Computed values

Cl-terminated Si(100)-(2×1) with 3.4 Cl per nm² replaced by F, one impact of a neutral 25 eV Ar atom, vertical incidence, aimed 0.1 Å from the highest Si, line passing 0.58 Å from an F at z = +1.5 Å and 0.10 Å from an Si at z = 0 (z up from the top), slab 0 K
functional: r2SCAN+rVV10 on r2SCAN geometries
remark: not checked against measurements; one trajectory, not a mean
lasting energy change (of the relaxed slab and whatever left it, at rest, over the untouched slab and the free projectile): 3.27 eV

HfO2(-111) (monoclinic, fluorinated, 18.3 F/nm²), one impact of a neutral 35 eV Ar atom, perpendicular impact 0.1 Å from the topmost atom (F), trajectory 0.08 Å from F at +1.8 Å relative to the top and 0.69 Å from Hf at the top, substrate T = 0 K
functional: r²SCAN
remark: not checked against measurements; one trajectory, not a mean
lasting energy change (of the relaxed slab and whatever left it, at rest, over the untouched slab and the free projectile): 8.08 eV